[r2SCAN meta-GGA] ordered Si0.5Sn0.5 in P4_122, strained +1.8% in shear between [100] and [001]: energy relative to the unstrained cell = 1.326 meV/atom, shear stress = 0.879 GPa
[DFT (PBEsol)] TaCo2B in P2_1/c: calculated band gap = 0.00 eV
[HSE06 hybrid DFT] Ag2PdHg2Cl8 in C2/m: calculated band gap = 2.23 eV
[MACE-MPA-0 (machine-learned potential)] Zr5CdPb3 in P6_3/mcm, +1% biaxial strain parallel to (0001), zero out-of-plane strain: energy relative to the unstrained cell = 3.902 meV/atom, mean in-plane stress, positive in tension = 2.619 GPa
[DFT (PBEsol)] SrSiO3 in Pm-3m, -1.5% biaxial strain in the (001) plane: calculated band gap = 3.05 eV
[r2SCAN meta-GGA] ilmenite-type ZnSnO3 in R-3, -1% uniaxial strain parallel to [0001]: hole mass (harmonic mean over directions) = 2.785 m_e, energy relative to the unstrained cell = 0.748 meV/atom, uniaxial stress, positive in tension = -1.902 GPa
[mBEEF] NaLi2AcBi2 in P-3m1: mean electron mass = 0.37 electron masses
[PET-OMAD-S+D3(BJ) (machine-learned potential)] LiBC4N4 in P-43m: energy of formation = 0.04 eV per atom
[HSE06 hybrid DFT] Ba4Pt2AuZn in P-6m2, (11-20) plane strained biaxially by +2.4%: volume = 41.1 Å³ per atom
[DFT-LDA] ordered Cs0.5K0.5InF3 in R3, +2.4% biaxial strain parallel to (10-10), zero out-of-plane strain (remark: doubtful): mean electron mass = 0.69 electron masses
[r2SCAN+D4+SOC] Th3P4-type La3Te4, +2% uniaxial strain parallel to [110]: calculated band gap = 0.00 eV
[BEEF-vdW] Au5Ni4 in C2/m, nonmagnetic calculation (remark: doubtful: it includes the strain energy of another functional's geometry): energy relative to the ferromagnetic start = 6.20 meV per Ni atom
[r2SCAN meta-GGA] Nb3MoN2 in P3m1: elastic constant C33 = 411.1 GPa, elastic constant C44 = 89.15 GPa, Poisson's ratio (Hill average) = 0.318, longitudinal speed of sound in a polycrystal = 6.808 km/s, transverse speed of sound in a polycrystal = 3.515 km/s, elastic Debye temperature = 494.1 K
[vdW-DF2] ordered PdSi2.5Ge0.5P2 in P1, -3% uniaxial strain parallel to [010]: calculated smallest direct gap = 0.849 eV
[HSE06 hybrid DFT] NaSc2BiO6 in R3: calculated smallest direct gap = 3.483 eV
[DFT (PBEsol)] Zr2OsCo in R-3m, (110) plane strained biaxially by +3% (remark: not the ground state): net moment = 0.00 μB per atom